First-principles data

Calculations on an In atom (bonded to 5 O; 3.98 Å from the defect) at interstitial H (charge +1; as a hydroxyl; nearest metals Ga at 2.7 Å, In at 2.8 Å, In at 2.8 Å, In at 2.8 Å and Zn at 2.9 Å) in In-Ga-Zn oxide (amorphous, 3:1:2 metal atomic ratio) with HSE06 on r²SCAN geometries (remark: such values missed their lab check, which had only other elements; a learned potential made the glass; includes a lasting rearrangement of the glass) yield a quadrupole coupling C_Q of ¹¹⁵In of -194 MHz. With LAK on r²SCAN geometries, we obtain for an In atom (neighbours O at 2.07, 2.07, 2.13, 2.16 and 2.42 Å; nearest metal In at 3.31 Å; 2.84 Å from the defect) at interstitial H (charge +1; as a hydroxyl; nearest metals In at 2.7 Å, In at 2.7 Å, In at 2.8 Å, In at 3.0 Å and In at 3.1 Å) in In-Ga-Zn oxide (amorphous, 4:1:1 metal atomic ratio) (remark: such values missed their lab check, which had only other elements; a learned potential made the glass; the structure isn't a minimum in HSE06; includes a lasting rearrangement of the glass) a quadrupole coupling C_Q of ¹¹⁵In of 203 MHz and a field-gradient asymmetry η of 0.89. Calculations on an In atom (bonded to 5 O; 3.24 Å from the defect) at interstitial H (charge -1; as a hydroxyl; nearest metals Zn at 2.4 Å, In at 2.6 Å, In at 2.6 Å, Zn at 2.8 Å and In at 3.2 Å) in InGaZnO<sub>4</sub> in the amorphous state with LAK on r²SCAN geometries (remark: such values missed their lab check, which had only other elements; a learned potential made the glass; it may ionize in a larger cell; metals trap two of the electrons, and in HSE06 such forms are almost never as stable as charge +1; includes a lasting rearrangement of the glass) yield a quadrupole coupling C_Q of ¹¹⁵In of 89 MHz. Calculations on an In atom (bonded to 6 O at 2.09 to 2.31 Å) in In-Ga-Zn oxide (amorphous, 3:1:1 metal atomic ratio) (quenched structure 3, no defects) with HSE06 on r²SCAN geometries (remark: such values missed their lab check, which had only other elements; a learned potential made the glass) yield a quadrupole coupling C_Q of ¹¹⁵In of 87 MHz. With LAK on r²SCAN geometries, we obtain for an In atom (bonded to 5 O; 3.04 Å from the defect) at an O vacancy holding one H (charge -1; as H on metal; the missing O was bonded to 1 In and 2 Ga; nearest metals Ga at 1.8 Å, In at 2.1 Å, Ga at 2.7 Å, In at 3.2 Å and Zn at 3.3 Å) in In-Ga-Zn oxide (amorphous, 2:1:1 metal atomic ratio) (remark: such values missed their lab check, which had only other elements; a learned potential made the glass; it may ionize in a larger cell; metals trap two of the electrons, and in HSE06 such forms are almost never as stable as charge +1; includes a lasting rearrangement of the glass) a quadrupole coupling C_Q of ¹¹⁵In of 228 MHz. Calculations on an In atom (bonded to 5 O and 1 H; to 5 O without the defect; 1.98 Å from the defect) at interstitial H (charge -1; as H on metal; nearest metals In at 1.7 Å, In at 2.0 Å, Ga at 3.2 Å, Ga at 3.5 Å and In at 3.5 Å) in amorphous indium gallium oxide with an atomic In:Ga ratio of 1:1 with LAK on r²SCAN geometries (remark: such values missed their lab check, which had only other elements; a learned potential made the glass; usually not the lowest form at this charge; includes a lasting rearrangement of the glass) yield a quadrupole coupling C_Q of ¹¹⁵In of -195 MHz. Calculations on an In atom (bonded to 6 O; 3.84 Å from the defect) at an O vacancy holding one H (charge -1; as H on metal; the missing O was bonded to 3 In; nearest metals Ga at 1.6 Å, In at 2.1 Å, In at 2.1 Å, In at 2.2 Å and In at 3.9 Å) in amorphous In-Ga-Zn oxide (In:Ga:Zn = 10:1:1) with HSE06 on r²SCAN geometries (remark: such values missed their lab check, which had only other elements; a learned potential made the glass; it may ionize in a larger cell; metals trap two of the electrons, and in HSE06 such forms are almost never as stable as charge +1) yield a quadrupole coupling C_Q of ¹¹⁵In of 183 MHz. With r²SCAN with semicore states, we obtain for an In atom (bonded to 5 O at 2.10 to 2.20 Å) in amorphous indium zinc oxide with an atomic In:Zn ratio of 1:3 (quenched structure 1, no defects) (remark: such values missed their lab check, which had only other elements; a learned potential made the glass; the sign means little, as η is near 1) a quadrupole coupling C_Q of ¹¹⁵In of 240 MHz. Calculations on an In atom (bonded to 5 O; to 6 O without the defect; 2.33 Å from the defect) at an O vacancy (charge 0; the missing O was bonded to 2 In and 1 Ga; nearest metals In at 2.2 Å, In at 2.3 Å, Ga at 2.9 Å, In at 3.0 Å and Zn at 3.4 Å) in In-Ga-Zn oxide (amorphous, 2:3:1 metal atomic ratio) with LAK on r²SCAN geometries (remark: such values missed their lab check, which had only other elements; a learned potential made the glass; it may ionize in a larger cell; the sign means little, as η is near 1) yield a quadrupole coupling C_Q of ¹¹⁵In of 356 MHz. With r2SCAN, we obtain for an In atom (bonded to 6 O at 2.09 to 2.39 Å) in amorphous indium gallium oxide with an atomic In:Ga ratio of 3:1 (quenched structure 1, no defects) (remark: such values missed their lab check, which had only other elements; a learned potential made the glass) a quadrupole coupling C_Q of ¹¹⁵In of 297 MHz and a field-gradient asymmetry η of 0.31. Calculations on an In atom (bonded to 5 O; 3.69 Å from the defect) at interstitial H (charge +1; as a hydroxyl; nearest metals Ga at 2.3 Å, Ga at 2.5 Å, Zn at 2.7 Å, Ga at 3.3 Å and In at 3.3 Å) in In-Ga-Zn oxide (amorphous, 2:1:2 metal atomic ratio) with r2SCAN (remark: such values missed their lab check, which had only other elements; a learned potential made the glass; includes a lasting rearrangement of the glass; the sign means little, as η is near 1) yield a quadrupole coupling C_Q of ¹¹⁵In of 234 MHz and a field-gradient asymmetry η of 0.99. Calculations on an In atom (bonded to 6 O at 2.06 to 2.38 Å) in amorphous In2O3 (defect-free, quenched sample 3) with r²SCAN with semicore states (remark: such values missed their lab check, which had only other elements; a learned potential made the glass) yield a quadrupole coupling C_Q of ¹¹⁵In of 297 MHz. With r²SCAN with semicore states, we obtain for an In atom (bonded to 4 O at 2.04 to 2.09 Å) in amorphous indium zinc oxide with an atomic In:Zn ratio of 5:1 (quenched structure 1, no defects) (remark: such values missed their lab check, which had only other elements; a learned potential made the glass) a quadrupole coupling C_Q of ¹¹⁵In of 193 MHz. Calculations on an In atom (bonded to 5 O; 3.69 Å from the defect) at interstitial H (charge -1; as H on metal; nearest metals Ga at 1.6 Å, In at 2.5 Å, In at 2.7 Å, Ga at 3.2 Å and Ga at 3.3 Å) in In-Ga-Zn oxide (amorphous, 3:2:1 metal atomic ratio) with r2SCAN (remark: such values missed their lab check, which had only other elements; a learned potential made the glass; usually not the lowest form at this charge; includes a lasting rearrangement of the glass) yield a quadrupole coupling C_Q of ¹¹⁵In of 77 MHz and a field-gradient asymmetry η of 0.41. Calculations on an In atom (bonded to 5 O; 3.22 Å from the defect) at interstitial H (charge -1; as H on metal; nearest metals In at 1.9 Å, In at 1.9 Å, Ga at 2.8 Å, Ga at 2.9 Å and In at 3.2 Å) in In-Ga-Zn oxide (amorphous, 4:2:3 metal atomic ratio) with r2SCAN (remark: such values missed their lab check, which had only other elements; a learned potential made the glass; usually not the lowest form at this charge) yield a quadrupole coupling C_Q of ¹¹⁵In of -232 MHz and a field-gradient asymmetry η of 0.46. Calculations on an In atom (bonded to 5 O; 2.80 Å from the defect) at interstitial H (charge -1; as a hydroxyl; nearest metals In at 2.4 Å, In at 2.7 Å, In at 2.7 Å, In at 2.8 Å and In at 3.0 Å) in amorphous indium gallium oxide with an atomic In:Ga ratio of 1:2 with r2SCAN (remark: such values missed their lab check, which had only other elements; a learned potential made the glass; it may ionize in a larger cell; metals trap two of the electrons, and in HSE06 such forms are almost never as stable as charge +1; includes a lasting rearrangement of the glass) yield a quadrupole coupling C_Q of ¹¹⁵In of -146 MHz and a field-gradient asymmetry η of 0.52.